Calculated properties

compound & symmetry & functional & colour CIELAB (L*) & colour CIELAB (a*) & colour CIELAB (b*) & colour CIELAB (C*) \\
\hline
Ti$_{4}$CuZn$_{3}$ & P4/mmm & r²SCAN & 76 & 2 & -3 & 3 \\